With r2SCAN+rVV10, we obtain for a film of W(110) on Al-terminated Ta2AlC(0001) a W_sep of 4.40 J m-2, a work of adhesion (capped at twice the metal surface energy) of 4.40 J m-2, a contact angle of 82.9 degrees and an equilibrium interface separation d_eq of 2.24 Å.